Computed values

TaF₃(NCO) + F⁺ + 2e⁻ channel in the electron ionization of gas-phase TaF₄(NCO) by B2GP-PLYP-D3(BJ)//ωB97X-D3(BJ) (remark: not checked against measurements) => minimum energy thermochemically required for the reaction at 0 K 23.34 eV